First-principles data

LiNbO3-type magnesium metastannate, (11-20)-oriented surface, against: InP by r2SCAN+rVV10 => IP from the functional used for the slab 8.33 eV, electron affinity calculated with the slab's functional 5.12 eV
Mg3Cu5As4 in P4mm, (001) surface by learned potential, on a structure that it relaxed and DFT didn't => H adsorption energy from a machine-learned potential (structure relaxed with the same potential) 0.52 eV, ΔE_ads of CH3 (ML potential for both geometry optimisation and energy) 1.28 eV, MLP-predicted Ead of H minus that of CH3 on the MLP-relaxed structure -0.77 eV
LaNi2 in P6/mmm by PBE => maximum on-site magnetic moment 0.12 Bohr magnetons, magnetisation μ0M 0.04 T, unsigned degree of spin polarisation at EF 18 %, magnetic energy difference ΔE = E_other − EFM (lowest-energy other order) 0.0 meV per magnetic atom
scheelite-type BaWO4 in I41/a by r2SCAN => EST(h⁺) 0.70 eV, separation between the STH level and the top of the valence band 2.39 eV
LuTbCl6 in R-3 by r2SCAN+rVV10 => cell volume per atom 27 Å³ per atom
WSe2: monolayer WSe2 with 2 Nb added, and 1 Se and 2 W removed, structure d4ef4f by r2SCAN => energy difference ΔE with respect to the starting configuration -3.59 eV
half-Heusler BiNiY, (110)-oriented surface, non-spin-polarized by r2SCAN+rVV10 => specific surface energy 1.4 J m⁻²
WMgO3 in P-1 by r2SCAN => density 7.97 g cm⁻³, energy above the convex hull of competing phases 125 meV per atom, E_coh per atom 6.03 eV per atom